First-principles data

transition-state theory on r2SCAN+rVV10 gives one CO molecule on free-standing monolayer h-BN with a ten-atom hole (two fused rings) whose 8 rim atoms each carry one H (the relaxed defect's two sides differ, and one is called the upper) (remark: not checked against measurements; rough, by a factor of ten or more; no tunnelling) a log₁₀ of the per-pore translocation rate in s⁻¹ from gas at 25 °C and 1 bar of 2.5, a base-10 logarithm of the per-pore translocation prefactor in s⁻¹ from the gas phase at 1 bar and 25 °C of 5.4, a log₁₀ of the per-pore translocation rate in s⁻¹ from gas at 400 °C and 1 bar of 4.6 and a base-10 logarithm of the per-pore translocation prefactor in s⁻¹ from the gas phase at 1 bar and 400 °C of 5.9.

transition-state theory on r2SCAN+rVV10 gives a single CO molecule on a suspended graphene membrane with a nanopore left by one missing six-membered ring and 6 oxygen atoms replacing the rim carbons (remark: not checked against measurements; rough, by a factor of ten or more; no tunnelling) a log₁₀ of the per-pore translocation rate in s⁻¹ from gas at 25 °C and 1 bar of 4.2, a base-10 logarithm of the per-pore translocation prefactor in s⁻¹ from the gas phase at 1 bar and 25 °C of 4.5, a log₁₀ of the per-pore translocation rate in s⁻¹ from gas at 400 °C and 1 bar of 4.9 and a base-10 logarithm of the per-pore translocation prefactor in s⁻¹ from the gas phase at 1 bar and 400 °C of 5.1.